Relaxed structures from a DFT study of these cases:
- an N vacancy with added H near the interface of Al2O3 on Al0.25Ga0.75N(0001)
- an N vacancy near the interface of Al2O3 on Al0.25Ga0.75N(0001)

They can include metastable forms and reference structures, such as a clean host or a free molecule. Learned potentials proposed many of the starting structures, and made any amorphous part.

A periodic cell (Al71Ga56H5N74O79, charge -1, net moment 1 μB), relaxed in r2SCAN:
285
Lattice="11.4785 0 0 -0.4415 11.47 0 -0.3357 -0.4538 23.5157" pbc="T T T"
N 3.49 0.883 0.005
N 5.577 3.176 0.022
N 8.722 2.397 0.14
N 2.526 3.997 0.115
N 10.947 4.798 0.111
N 7.842 5.495 0.058
N 0.797 10.087 0.051
N 0.354 1.68 0.181
N 4.711 6.289 0.191
N 6.921 8.589 0.175
N 3.949 9.327 0.244
N 6.537 0.161 0.299
N 1.736 7.079 0.267
N 10.038 7.843 0.324
N 9.11 10.917 0.318
Al 5.175 1.454 0.716
Ga 2.179 2.175 0.717
Ga 10.476 3.005 0.743
Ga 7.35 3.718 0.683
Ga 4.319 4.463 0.759
Ga 1.22 5.253 0.804
Ga 9.569 6 0.812
Ga 6.537 6.761 0.779
Al 3.486 7.57 0.84
Ga 0.355 8.347 0.849
Ga 2.564 10.619 0.752
Ga 10.954 11.337 0.797
Al 8.284 0.717 0.87
Ga 8.665 9.089 0.899
Al 5.666 9.832 0.851
N 8.246 0.677 2.741
N 5.177 1.386 2.651
N 2.156 2.161 2.682
N 10.52 2.965 2.69
N 7.401 3.722 2.669
N 4.316 4.484 2.709
N 1.242 5.298 2.749
N 6.523 6.789 2.727
N 3.399 7.55 2.721
N 5.665 9.881 2.729
N 2.555 10.659 2.703
N 10.952 11.363 2.733
N 9.613 6.007 2.758
N 0.398 8.296 2.784
N 8.727 9.081 2.808
Al 6.511 0.172 3.323
Al 3.448 0.924 3.321
Ga 0.37 1.69 3.347
Ga 8.738 2.47 3.343
Ga 5.641 3.19 3.307
Ga 2.551 3.966 3.34
Ga 3.874 9.354 3.339
Ga 10.955 4.74 3.379
Ga 7.834 5.494 3.358
Ga 4.752 6.273 3.354
Al 1.687 7.036 3.377
Ga 10.074 7.799 3.384
Ga 6.954 8.569 3.404
Ga 0.813 10.107 3.389
Ga 9.168 10.883 3.385
N 6.544 0.154 5.208
N 3.42 0.884 5.221
N 5.654 3.212 5.249
N 0.322 1.709 5.294
N 8.793 2.469 5.291
N 2.552 3.961 5.282
N 10.939 4.698 5.33
N 7.821 5.532 5.304
N 4.8 6.299 5.305
N 1.676 7.022 5.271
N 10.048 7.826 5.329
N 7 8.541 5.346
N 3.853 9.371 5.279
N 0.841 10.113 5.325
N 9.186 10.821 5.327
Ga 8.303 0.668 5.908
Ga 5.199 1.414 5.864
Ga 2.117 2.169 5.95
Al 10.515 2.948 5.935
Ga 7.42 3.718 5.914
Ga 4.324 4.486 5.896
Ga 9.616 6.013 5.923
Al 6.536 6.787 5.91
Ga 3.44 7.572 5.924
Ga 0.364 8.318 5.943
Al 8.745 9.071 5.926
Ga 5.643 9.853 5.907
Al 2.57 10.626 5.913
Ga -0.074 -0.096 5.951
Ga 1.239 5.236 5.959
N 5.236 1.423 7.771
N 10.506 2.902 7.832
N 4.273 4.462 7.832
N 6.538 6.779 7.793
N 8.764 9.077 7.817
N 5.604 9.848 7.845
N 2.596 10.58 7.788
N -0.035 -0.071 7.895
N 8.332 0.693 7.852
N 2.072 2.197 7.898
N 7.449 3.685 7.859
N 1.271 5.203 7.931
N 9.628 6.001 7.862
N 3.45 7.607 7.872
N 0.368 8.306 7.889
Ga 5.635 3.189 8.437
Ga 4.759 6.266 8.422
Ga 6.971 8.59 8.435
Ga 6.55 0.17 8.472
Al 0.337 1.676 8.526
Al 8.765 2.437 8.45
Al 2.578 3.911 8.506
Ga 10.922 4.704 8.502
Ga 7.847 5.499 8.469
Ga 1.696 7.033 8.514
Ga 10.076 7.783 8.503
Al 3.868 9.377 8.48
Ga 0.857 10.101 8.529
Ga 9.224 10.867 8.488
Ga 3.493 0.892 8.598
N 8.767 2.47 10.331
N 4.75 6.233 10.339
N 6.597 0.136 10.406
N 0.192 1.676 10.439
N 5.571 3.176 10.373
N 2.633 3.878 10.416
N 7.807 5.495 10.419
N 6.946 8.639 10.368
N 3.859 9.432 10.38
N 9.257 10.842 10.429
N 10.881 4.697 10.475
N 1.703 7 10.488
N 10.082 7.749 10.455
N 0.912 10.066 10.496
Ga 5.006 1.306 10.915
Ga 7.361 3.657 10.896
Ga 1.258 5.141 10.887
Ga 8.337 0.664 11.034
Ga 2.098 1.882 11.048
Al 10.44 2.94 11.031
Al 4.354 4.48 10.98
Ga 6.49 6.816 10.95
Ga 3.5 7.6 10.976
Ga 8.752 9.088 10.973
Al 5.622 9.896 10.962
Ga 0.377 8.273 11.115
Ga -0.022 -0.178 11.151
Ga 9.54 5.994 11.154
Al 2.597 10.778 11.162
H 8.441 0.725 12.57
O 4.742 4.779 12.732
O 1.15 5.068 12.736
O 6.59 7.289 12.726
O 5.411 9.845 12.718
O 7.316 3.38 12.752
O 3.857 7.449 12.794
O 9.048 8.969 12.814
O 4.65 2.107 12.896
O 10.36 3.066 12.877
O 9.01 6.12 13.01
O 0.23 7.939 13.049
O -0.227 10.723 12.993
O 2.619 10.684 12.998
O 1.632 2.499 13.357
Al 8.14 7.649 13.527
Al 5.671 3.412 13.594
Al 8.732 2.881 13.733
Al 5.32 8.24 13.679
Al 0.331 3.825 13.764
Al 3.972 5.992 13.823
Al 0.852 6.467 13.78
Al 4.25 10.692 13.775
H 1.092 1.808 13.883
Al 10.548 9.22 13.908
Al 3.307 2.246 14.039
Al 1.194 11.086 14.183
O 8.662 1.318 14.631
O -0.371 5.423 14.608
O 2.384 6.204 14.687
O 6.97 8.54 14.747
O 5.517 0.403 14.8
Al 9.302 5.732 14.794
O 4.077 3.68 14.868
O 5.095 6.749 14.931
O 4.286 9.292 14.861
O 3.04 0.777 15.047
O 0.442 0.869 14.97
O 9.587 7.616 15.003
O 6.636 2.941 15.095
O 9.014 3.975 15.055
O 9.474 10.223 15.102
Al 10.154 0.48 15.218
O 0.749 9.671 15.172
Al 7.009 1.106 15.42
O 0.712 3.436 15.478
O 7.519 5.859 15.552
Al 8.001 9.549 15.82
Al 6.497 7.239 16.01
Al 7.477 4.146 16.191
Al 4.471 0.767 16.337
Al -0.168 4.784 16.406
O 7.245 11.012 16.381
Al 2.33 6.369 16.451
Al 4.029 9.035 16.542
Al 0.534 1.971 16.569
Al 4.338 3.911 16.605
O 10.322 1.292 16.756
O 9.726 5.709 16.848
O 2.51 8.116 16.754
Al 0.983 9.124 16.807
O 0.712 6.179 16.926
Al 9.631 7.497 16.915
O 6.124 1.338 17.027
O 7.977 8.199 16.991
O 3.812 2.305 17.137
O 5.301 7.951 17.226
O 5.92 4.448 17.256
O 3.242 5.142 17.33
O 10.795 8.793 17.319
O 3.93 10.667 17.285
O -0.248 3.427 17.615
O 8.475 3.703 17.673
Al 7.144 0.283 17.906
O 1.49 1.327 17.979
Al 9.602 2.383 17.952
O 1.567 9.819 18.386
O 8.479 1.094 18.62
Al 9.06 5.252 18.579
Al 3.275 2.253 18.821
O 9.713 7.137 18.887
Al 5.056 7.585 18.945
Al 10.258 9.204 18.996
Al 1.504 -0.07 19.102
Al 5.879 4.556 19.078
O 5.884 10.706 19.073
O 2.087 3.589 19.227
O 8.665 10.025 19.215
Al 4.064 10.577 19.2
O -0.647 10.923 19.186
Al 2.908 5.226 19.258
O 4.635 5.926 19.328
O 3.736 8.735 19.268
Al 0.252 3.36 19.37
O 1.677 6.569 19.381
O 3.385 0.539 19.46
O 10.531 2.051 19.499
O 4.779 3.196 19.539
O 10.62 4.854 19.531
Al 1.942 8.373 19.536
Al 9.823 0.381 19.562
O 7.519 5.13 19.586
Al -0.19 6.585 19.706
Al 7.088 9.604 19.714
O 6.491 8.006 19.798
O 0.117 8.438 19.962
O 1.571 -0.334 21.018
O 6.707 1.995 21.204
O 0.529 3.521 21.232
O 3.028 5.039 21.179
O 3.974 10.538 21.179
O 9.266 0.52 21.284
O 2.045 8.598 21.35
O 3.393 2.203 21.424
Al 5.219 2.848 21.43
O 5.785 4.677 21.414
Al 3.172 0.379 21.549
O 8.923 3.768 21.472
Al 7.582 5.047 21.525
O 10.822 6.3 21.472
O 7.209 9.678 21.487
O 8.014 6.843 21.6
O 4.815 7.561 21.59
O 10.001 9.197 21.606
Al 0.465 9.522 21.626
Al 10.579 4.475 21.716
Al 8.324 2.038 21.765
Al 2.227 3.552 21.754
Al 4.459 5.815 21.842
Al 6.617 7.989 21.751
Al 3.669 8.929 21.899
Al 9.62 7.462 22.017
Al 8.725 10.39 22.02
H 0.014 1.204 22.675
H 6.231 -0.313 22.789
H 1.362 6.645 22.763

A periodic cell (Al71Ga56H5N74O79, charge -1, net moment 1 μB), relaxed in r2SCAN:
285
Lattice="11.4785 0 0 -0.4415 11.47 0 -0.3357 -0.4538 23.5157" pbc="T T T"
N 3.481 0.884 0.012
N 5.569 3.175 0.033
N 8.712 2.396 0.146
N 2.519 3.996 0.121
N 10.941 4.795 0.104
N 7.834 5.492 0.063
N 0.79 10.089 0.054
N 0.346 1.679 0.186
N 4.705 6.288 0.187
N 6.911 8.59 0.18
N 3.938 9.328 0.247
N 6.525 0.16 0.307
N 1.728 7.076 0.267
N 10.031 7.841 0.323
N 9.1 10.918 0.323
Al 5.164 1.454 0.723
Ga 2.172 2.175 0.72
Ga 10.466 3.004 0.74
Ga 7.338 3.715 0.686
Ga 4.313 4.463 0.762
Ga 1.21 5.249 0.802
Ga 9.562 5.995 0.806
Ga 6.527 6.759 0.777
Al 3.48 7.567 0.834
Ga 0.347 8.345 0.843
Ga 2.554 10.619 0.754
Ga 10.943 11.335 0.796
Al 8.271 0.716 0.875
Ga 8.655 9.086 0.895
Al 5.655 9.832 0.855
N 5.16 1.377 2.663
N 2.144 2.153 2.69
N 10.505 2.956 2.691
N 7.382 3.71 2.68
N 4.305 4.475 2.72
N 6.508 6.781 2.731
N 3.388 7.54 2.72
N 5.651 9.878 2.737
N 2.54 10.651 2.711
N 10.936 11.356 2.735
N 8.226 0.67 2.75
N 1.23 5.286 2.751
N 9.598 5.993 2.756
N 0.383 8.284 2.782
N 8.71 9.072 2.807
Al 6.49 0.167 3.338
Al 3.433 0.914 3.33
Ga 0.356 1.684 3.343
Ga 8.724 2.462 3.347
Ga 5.624 3.175 3.323
Ga 2.54 3.958 3.345
Ga 3.861 9.343 3.338
Ga 10.941 4.73 3.377
Ga 7.817 5.483 3.357
Ga 4.738 6.264 3.358
Al 1.677 7.024 3.37
Ga 10.054 7.785 3.372
Ga 6.937 8.561 3.404
Ga 0.794 10.095 3.381
Ga 9.15 10.874 3.38
N 6.513 0.15 5.232
N 3.397 0.864 5.238
N 0.306 1.698 5.293
N 8.777 2.456 5.298
N 5.631 3.18 5.277
N 2.541 3.945 5.293
N 10.925 4.681 5.332
N 7.795 5.511 5.307
N 4.781 6.282 5.314
N 1.665 7.001 5.264
N 10.016 7.801 5.317
N 6.975 8.529 5.35
N 3.836 9.354 5.281
N 0.809 10.089 5.319
N 9.161 10.805 5.324
Ga 11.377 -0.106 5.932
Ga 8.282 0.656 5.91
Ga 5.163 1.391 5.918
Al 10.501 2.932 5.94
Ga 7.398 3.697 5.924
Ga 4.313 4.47 5.912
Ga 9.591 5.987 5.917
Al 6.516 6.773 5.914
Ga 3.422 7.559 5.929
Ga 0.333 8.28 5.911
Al 8.721 9.053 5.919
Ga 5.622 9.841 5.92
Al 2.54 10.595 5.897
Ga 2.096 2.155 5.95
Ga 1.223 5.22 5.958
N 10.502 2.877 7.842
N 6.521 6.763 7.797
N 8.74 9.055 7.811
N 2.535 10.525 7.772
N -0.064 -0.082 7.879
N 8.313 0.68 7.85
N 5.157 1.38 7.858
N 2.055 2.182 7.909
N 7.422 3.65 7.873
N 4.27 4.446 7.854
N 1.26 5.182 7.933
N 9.599 5.956 7.856
N 3.428 7.6 7.883
N 0.321 8.241 7.85
N 5.578 9.841 7.861
Ga 4.743 6.262 8.435
Ga 6.947 8.575 8.442
Ga 0.776 10.037 8.432
Ga 6.542 0.158 8.51
Al 0.331 1.654 8.538
Al 8.757 2.418 8.454
Ga 5.613 3.155 8.479
Al 2.573 3.903 8.506
Ga 10.91 4.683 8.508
Ga 7.818 5.472 8.473
Ga 1.677 7.014 8.513
Ga 10.031 7.738 8.488
Al 3.841 9.373 8.495
Ga 9.2 10.844 8.477
Ga 3.369 0.826 8.596
N 8.798 2.459 10.334
N 4.731 6.258 10.348
N 6.706 0.127 10.427
N 5.599 3.171 10.42
N 2.654 3.886 10.416
N 7.78 5.473 10.422
N 9.998 7.672 10.436
N 6.932 8.628 10.372
N 3.832 9.5 10.399
N 0.68 9.876 10.392
N 9.298 10.805 10.411
N 0.242 1.656 10.473
N 10.888 4.676 10.479
N 1.689 6.994 10.489
H 1.669 9.827 10.64
Ga 7.396 3.646 10.918
Ga 1.265 5.138 10.904
Ga 8.424 0.64 11.041
Al 10.463 2.921 11.045
Al 4.382 4.5 11.002
Ga 6.477 6.81 10.977
Ga 3.48 7.629 11.023
Ga 8.737 9.067 10.978
Al 5.646 9.909 10.98
Ga 2.092 2.039 11.115
Ga 0.249 8.111 11.137
Ga -0.017 -0.188 11.168
Ga 5.245 1.367 11.18
Ga 9.503 5.938 11.171
Al 3.041 11.236 11.215
H 8.58 0.717 12.574
O 4.825 4.822 12.721
O 1.154 5.046 12.742
O 6.615 7.293 12.742
O 5.408 9.82 12.728
O 7.375 3.365 12.777
O 3.854 7.402 12.82
O 9.082 8.964 12.809
O 10.415 3.014 12.879
O 4.732 2.193 13.035
O 9.016 6.1 13.014
O -0.192 10.758 12.965
O 2.645 10.872 12.981
O 1.831 2.513 13.064
O 0.214 7.905 13.057
Al 5.74 3.501 13.635
Al 8.171 7.65 13.555
Al 8.802 2.863 13.743
Al 0.506 3.613 13.694
Al 5.307 8.207 13.695
Al 0.822 6.414 13.805
Al 4.263 10.694 13.785
Al 3.96 5.919 13.892
Al 10.595 9.264 13.91
Al 3.289 2.357 14.059
Al 1.612 -0.205 14.188
O 8.641 1.319 14.65
O -0.373 5.383 14.63
O 2.356 6.23 14.711
O 5.519 0.386 14.825
Al 9.318 5.708 14.806
O 6.966 8.546 14.758
O 4.026 3.896 14.865
O 5.095 6.748 14.949
O 4.255 9.286 14.853
O 0.382 0.852 15.036
O 9.579 7.601 15
O 3.023 0.896 15.093
O 9.008 3.953 15.073
O 0.767 9.744 15.129
O 9.464 10.215 15.091
O 6.589 2.976 15.151
Al 10.125 0.471 15.272
Al 6.995 1.125 15.44
O 0.84 3.401 15.439
O 7.519 5.859 15.539
Al 7.994 9.551 15.83
Al 6.5 7.24 16.021
Al 7.48 4.163 16.213
Al 4.46 0.804 16.337
Al -0.134 4.762 16.36
O 7.264 11.024 16.404
Al 0.541 1.948 16.542
Al 2.303 6.402 16.471
Al 4.017 9.053 16.541
Al 4.343 3.997 16.612
O 10.296 1.285 16.804
O 9.723 5.704 16.843
O 2.484 8.149 16.756
Al 0.982 9.193 16.774
Al 9.642 7.492 16.903
O 6.12 1.343 17.046
O 0.701 6.155 16.963
O 7.982 8.195 16.996
O 3.839 2.377 17.121
O 5.294 7.97 17.228
O 5.926 4.51 17.282
O 10.803 8.808 17.292
O 3.919 10.69 17.28
O 3.252 5.211 17.361
O -0.241 3.421 17.569
O 8.466 3.715 17.692
Al 7.148 0.297 17.923
O 1.509 1.355 17.983
Al 9.594 2.399 17.964
O 1.561 9.853 18.377
Al 9.067 5.265 18.571
O 8.463 1.119 18.66
Al 3.269 2.277 18.793
O 9.723 7.15 18.874
Al 5.05 7.603 18.946
Al 10.263 9.222 18.971
Al 1.505 -0.044 19.105
Al 5.881 4.578 19.102
O 5.882 10.711 19.077
O 2.092 3.616 19.214
O 8.668 10.035 19.216
Al 4.061 10.597 19.194
O -0.646 10.943 19.177
Al 0.264 3.373 19.339
Al 2.905 5.253 19.266
O 3.729 8.756 19.266
O 4.636 5.949 19.371
O 1.679 6.595 19.392
O 3.392 0.565 19.46
O 10.539 2.071 19.497
O 4.779 3.211 19.547
O 10.63 4.859 19.516
Al 1.934 8.4 19.524
Al 9.827 0.4 19.563
O 7.529 5.147 19.598
Al -0.185 6.596 19.689
Al 7.09 9.612 19.714
O 6.487 8.016 19.803
O 0.111 8.459 19.952
O 1.566 -0.317 21.019
O 6.699 1.994 21.217
O 0.533 3.527 21.221
O 3.018 5.048 21.188
O 3.969 10.552 21.184
O 9.277 0.53 21.292
O 2.037 8.616 21.345
O 3.392 2.213 21.439
Al 5.212 2.852 21.423
O 5.786 4.681 21.416
Al 3.17 0.392 21.549
O 8.921 3.769 21.473
Al 7.583 5.053 21.525
O 10.816 6.305 21.459
O 7.209 9.686 21.489
O 8.008 6.852 21.61
O 4.81 7.577 21.599
O 10.002 9.204 21.617
Al 0.458 9.533 21.62
Al 10.58 4.475 21.699
Al 8.319 2.04 21.766
Al 2.223 3.559 21.758
Al 4.457 5.824 21.829
Al 6.611 7.999 21.751
Al 3.66 8.941 21.898
Al 9.619 7.466 22.013
Al 8.725 10.397 22.021
H 0.008 1.204 22.68
H 6.217 -0.311 22.797
H 1.354 6.639 22.762

A periodic cell (Al71Ga56H5N74O79, charge -2), relaxed in r2SCAN:
285
Lattice="11.4785 0 0 -0.4415 11.47 0 -0.3357 -0.4538 23.5157" pbc="T T T"
N 3.488 0.885 0.004
N 5.575 3.176 0.02
N 0.791 10.09 0.045
N 8.719 2.399 0.135
N 2.522 3.997 0.113
N 10.945 4.798 0.1
N 7.839 5.496 0.051
N 0.352 1.68 0.177
N 4.711 6.29 0.175
N 6.92 8.592 0.167
N 3.947 9.331 0.236
N 6.535 0.162 0.294
N 1.735 7.077 0.258
N 10.037 7.843 0.315
N 9.105 10.918 0.313
Al 5.174 1.454 0.717
Ga 2.178 2.175 0.72
Ga 10.475 3.005 0.739
Ga 7.346 3.717 0.682
Ga 2.561 10.619 0.749
Ga 4.32 4.463 0.754
Ga 1.217 5.25 0.803
Ga 9.568 5.997 0.806
Ga 6.534 6.761 0.771
Al 3.488 7.568 0.828
Ga 0.355 8.345 0.84
Al 5.666 9.832 0.846
Ga 10.949 11.337 0.794
Al 8.281 0.718 0.87
Ga 8.664 9.087 0.894
N 5.18 1.372 2.648
N 8.249 0.666 2.74
N 2.16 2.148 2.681
N 10.524 2.952 2.686
N 7.403 3.708 2.667
N 4.321 4.469 2.705
N 1.246 5.282 2.747
N 6.527 6.775 2.72
N 3.404 7.532 2.71
N 5.672 9.87 2.721
N 2.558 10.646 2.698
N 10.954 11.353 2.727
N 9.617 5.992 2.752
N 0.402 8.28 2.773
N 8.732 9.069 2.802
Al 6.513 0.159 3.328
Al 3.452 0.909 3.325
Ga 8.743 2.458 3.348
Ga 5.644 3.173 3.315
Ga 2.558 3.951 3.348
Ga 3.88 9.337 3.33
Ga 0.376 1.677 3.352
Ga 10.959 4.725 3.382
Ga 7.837 5.478 3.359
Ga 4.757 6.255 3.355
Al 1.693 7.02 3.374
Ga 10.079 7.783 3.382
Ga 6.959 8.554 3.401
Ga 0.813 10.092 3.382
Ga 9.173 10.87 3.386
N 6.551 0.13 5.21
N 3.427 0.854 5.219
N 0.336 1.687 5.294
N 8.804 2.447 5.293
N 5.661 3.175 5.256
N 2.566 3.932 5.287
N 10.95 4.673 5.331
N 7.829 5.499 5.304
N 4.812 6.263 5.302
N 1.685 6.994 5.264
N 10.057 7.797 5.323
N 7.013 8.511 5.339
N 3.868 9.337 5.261
N 0.841 10.086 5.309
N 9.198 10.796 5.323
Ga 8.313 0.642 5.91
Ga 5.199 1.379 5.893
Al 10.529 2.92 5.945
Ga 7.422 3.684 5.932
Ga 4.337 4.449 5.917
Ga 9.624 5.984 5.928
Al 6.546 6.756 5.911
Ga 3.452 7.54 5.921
Ga 0.374 8.291 5.943
Al 8.756 9.045 5.926
Ga 5.654 9.824 5.906
Al 2.578 10.585 5.898
Ga 2.133 2.137 5.974
Ga 1.253 5.207 5.967
Ga -0.502 11.353 5.956
N 2.601 10.493 7.745
N 8.354 0.661 7.842
N 5.227 1.364 7.799
N 10.528 2.868 7.839
N 6.556 6.736 7.789
N 8.784 9.044 7.812
N 5.625 9.803 7.835
N -0.013 -0.095 7.896
N 2.101 2.153 7.914
N 7.451 3.637 7.877
N 4.296 4.41 7.852
N 1.291 5.164 7.933
N 9.638 5.963 7.865
N 3.47 7.553 7.86
N 0.377 8.265 7.884
Ga 4.779 6.219 8.43
Ga 6.991 8.547 8.434
Ga 6.57 0.131 8.483
Al 8.786 2.398 8.456
Ga 5.633 3.111 8.493
Al 2.598 3.865 8.537
Ga 10.941 4.671 8.509
Ga 7.857 5.455 8.479
Ga 1.715 6.998 8.513
Ga 10.09 7.747 8.506
Al 3.885 9.325 8.468
Ga 0.877 10.064 8.525
Ga 9.247 10.838 8.486
Al 0.375 1.649 8.554
Ga 3.488 0.791 8.665
N 8.795 2.43 10.334
N 4.778 6.187 10.341
N 6.68 0.063 10.386
N 5.574 3.075 10.435
N 2.654 3.865 10.442
N 7.825 5.442 10.428
N 6.987 8.575 10.361
N 3.9 9.371 10.358
N 9.311 10.807 10.42
N 0.227 1.671 10.464
N 10.901 4.672 10.473
N 1.721 6.983 10.48
N 10.11 7.718 10.458
N 0.954 10.058 10.491
Ga 7.374 3.595 10.892
Ga 1.281 5.128 10.904
Al 5.659 9.842 10.932
Ga 8.386 0.612 11.031
Al 10.462 2.918 11.036
Al 4.383 4.434 11.007
Ga 6.511 6.766 10.97
Ga 3.527 7.554 10.983
Ga 8.781 9.061 10.963
Al 2.692 10.915 10.998
Ga 0.029 -0.177 11.144
Ga 0.408 8.27 11.098
Ga 5.066 1.138 11.17
Ga 2.083 1.918 11.248
Ga 9.559 5.962 11.158
H 8.502 0.688 12.571
O 4.838 4.831 12.723
O 1.101 5.122 12.74
O 6.607 7.244 12.746
O 5.483 9.743 12.689
O 7.377 3.363 12.765
O 3.819 7.382 12.822
O 9.063 8.978 12.812
O 10.389 3.059 12.879
O 9.035 6.128 13.011
O 2.564 10.451 13.049
O -0.23 10.808 13.01
O 4.644 2.246 13.052
O 1.742 2.626 13.138
O 0.263 8.007 13.071
H 2.383 9.506 13.226
Al 8.153 7.658 13.535
Al 5.747 3.49 13.565
Al 4.361 10.732 13.639
Al 8.799 2.891 13.729
Al 0.443 3.714 13.723
Al 5.295 8.174 13.669
Al 0.799 6.482 13.798
Al 3.929 5.88 13.916
Al 10.556 9.297 13.887
Al 3.219 2.445 14.052
Al 1.51 -0.138 14.26
O -0.385 5.428 14.646
O 8.614 1.36 14.657
O 2.316 6.282 14.726
O 5.514 0.403 14.78
Al 9.301 5.734 14.798
O 6.959 8.543 14.75
O 4.276 9.329 14.792
O 3.906 4.003 14.872
O 2.988 0.883 14.98
O 5.064 6.758 14.956
O 9.574 7.623 15.008
O 0.313 0.902 15.094
O 6.528 3.013 15.138
O 8.979 3.98 15.068
O 9.441 10.236 15.101
O 0.765 9.805 15.181
Al 10.064 0.493 15.308
Al 6.966 1.163 15.418
O 0.77 3.445 15.479
O 7.506 5.884 15.541
Al 7.969 9.562 15.821
Al 6.477 7.256 16.009
Al 7.445 4.189 16.196
Al 4.429 0.8 16.269
Al -0.167 4.797 16.387
O 7.249 11.046 16.391
Al 2.272 6.423 16.48
Al 4.006 9.071 16.472
Al 0.466 1.996 16.575
Al 4.307 4.025 16.594
O 2.474 8.174 16.748
O 10.231 1.301 16.846
Al 0.975 9.22 16.802
O 9.7 5.73 16.858
Al 9.626 7.522 16.899
O 6.081 1.351 17.017
O 0.678 6.176 17.01
O 7.966 8.22 17.001
O 3.796 2.379 17.06
O 5.276 8.003 17.21
O 3.885 10.701 17.233
O 5.892 4.531 17.271
O 10.795 8.825 17.309
O 3.226 5.233 17.373
O -0.297 3.445 17.596
O 8.424 3.742 17.687
Al 7.114 0.315 17.904
O 1.47 1.38 17.99
Al 9.535 2.426 17.994
O 1.56 9.873 18.398
Al 9.043 5.292 18.573
O 8.409 1.139 18.681
Al 3.239 2.285 18.748
O 9.708 7.177 18.891
Al 5.036 7.62 18.926
Al 10.242 9.226 18.987
O 5.85 10.716 19.047
Al 1.485 -0.025 19.114
Al 5.861 4.591 19.091
O 2.07 3.625 19.202
O 8.646 10.055 19.205
Al 4.027 10.604 19.156
O -0.665 10.954 19.188
Al 0.238 3.382 19.349
Al 2.893 5.261 19.265
O 3.717 8.765 19.265
O 3.374 0.581 19.431
O 4.625 5.967 19.366
O 1.674 6.606 19.408
O 10.499 2.086 19.513
O 4.755 3.22 19.517
O 10.605 4.876 19.526
Al 1.929 8.409 19.534
Al 9.797 0.406 19.553
O 7.508 5.163 19.595
Al -0.191 6.609 19.686
Al 7.065 9.63 19.698
O 6.475 8.029 19.785
O 0.109 8.472 19.955
O 1.559 -0.3 21.02
O 6.697 2.009 21.199
O 0.527 3.536 21.217
O 3.015 5.05 21.181
O 3.957 10.566 21.164
O 9.261 0.532 21.286
O 2.035 8.631 21.348
O 3.39 2.218 21.433
Al 5.205 2.856 21.412
O 5.776 4.682 21.402
O 8.915 3.779 21.467
Al 7.575 5.058 21.522
O 10.82 6.317 21.461
O 7.194 9.697 21.474
Al 3.167 0.4 21.55
O 8.005 6.859 21.596
O 4.809 7.585 21.591
O 9.989 9.209 21.601
Al 0.455 9.543 21.62
Al 10.575 4.488 21.701
Al 6.609 8.005 21.739
Al 8.315 2.048 21.758
Al 2.22 3.562 21.754
Al 4.454 5.832 21.82
Al 3.663 8.955 21.888
Al 9.615 7.472 22.008
Al 8.714 10.4 22.013
H 0.015 1.203 22.672
H 6.23 -0.309 22.785
H 1.359 6.638 22.754
